Calculated properties

| formula | symmetry | system | functional | remark | surface energy [J/m2] |
|---|---|---|---|---|---|
| As2CdGeRb(001) surface | P-1, no. 2 | d_slab = 12.2 Å | PET-MAD-S 1.6 (machine-learned potential) | - | 0.56 |
| Ag5AuZn6(010) surface | Cmmm, no. 65 | d_slab = 19.7 Å | DFT-r2SCAN | - | 0.99 |
| MgTi(101) surface | P4/nmm, no. 129 | d_slab = 10.9 Å | DFT (LDA) | doubtful: it includes the strain energy of another functional's geometry | 1.44 |
| InPdPtY(110) surface | F-43m, no. 216 | d_slab = 11.8 Å | DFT-HSE06 | doubtful: it includes the strain energy of another functional's geometry | 1.06 |